Computed values

* chalcopyrite ZnGeAs2: PBEsol shear modulus (Hill average) 39.95 GPa, Young's modulus (Hill average) 100.3 GPa, elastic constant C11 104.7 GPa, elastic constant C12 50.21 GPa, elastic constant C13 50.40 GPa
* ferroelectric LiNbO3 (No. 161), +3% biaxial strain in (11-20), no Poisson relaxation: GLLB-SC computed smallest direct gap 5.831 eV [observed: unstrained LiNbO3 (R3c): smallest direct gap = 4.0 eV (single crystal, 298 K, direct transition)]
* MoTe2, ultrathin sheet: RPBE electron affinity 3.83 eV
* PtS2, ultrathin sheet: PBE (remark: doubtful) hole mass (harmonic mean over directions) 0.780 m_e
* TiTa (No. 166): PBEsol density of states within about 0.2 eV of the Fermi level 1.508 states/eV per atom, mean Fermi velocity 4.151 10⁵ m/s, energy relative to the P-6m2 structure -5.16 meV/atom
* Ga2NAs (No. 156): PBE formation energy -0.05 eV/atom
* Ga7P5As2 (R3m): PBE (remark: doubtful) mean electronic relative permittivity 11.78, long-wavelength refractive index (mean over directions) 3.432
* Ru2GeSi (P21): PBE lowest optical phonon at the zone centre (negative if imaginary) 131.6 cm⁻¹
* ordered W0.5Mo0.5Te2 (No. 187): PET-MAD-S 1.6+D3(BJ) (machine-learned potential) formation energy -0.20 eV/atom
* LuNbO4 (P-4m2), at 4 GPa: r2SCAN volume 11.0 Å³/atom
* Pb4SnTe5 (No. 12), +0.5% equibiaxial strain in (100): GFN1-xTB (tight binding) volume 29.1 Å³/atom
* IrRu3Si4 (Pm): LDA volume 13.3 Å³/atom
* BaMn2Ga2O6 (No. 121): PBE+U formation energy -2.14 eV/atom
* Sb2S3 (No. 166), -1% equibiaxial strain in (0001): PBE+D3(BJ) strain normal to the (0001) plane 0.989 %
* MoReS6 (No. 83), under an applied pressure of 6 GPa: PBEsol change in volume -4.242 %
* Ti3WSi8 (No. 38): SevenNet-0 (machine-learned potential) lowest optical phonon at the zone centre (negative if imaginary) 20.68 cm⁻¹